With GGA-PBEsol, we obtain for CaGaInS2Te2 (P1) a B_0 of 22 GPa. Calculations on CuInZr (P63mc) with HSEsol yield a B_0 of 116 GPa.